PBEsol gives phosphorus replacing nickel at a Σ5 (210)[001] symmetrical tilt boundary in CsCl-structured NiAl (1.36 solute atoms per nm²) (remark: not checked against measurements) a lowest segregation energy relative to the same kind of site in bulk NiAl (negative if bound) of -1.38 eV.